DFT results

| crystal | symmetry | case | method | remark | result |
|---|---|---|---|---|---|
| orthorhombic LaRhC2 | Amm2, no. 38 | - | DFT (PBEsol) | doubtful: it relaxed to a cell whose proportions differ from the given one's by over 8% | average volume per atom 14.6 Å³ per atom |
| hexagonal MgPd2In3 | P6/mmm, no. 191 | - | HSEsol | without LO-TO splitting | highest optical phonon frequency at Γ 252 1/cm |
| rhombohedral HfNbC2 | R3m, no. 160 | - | hybrid DFT (HSE06) | - | bulk elastic modulus 269 GPa |
| BaTiF6 | R-3m | +2.4% uniaxial strain along [11-20] | DFT (r2SCAN) | - | average volume per atom 14.5 Å³ per atom |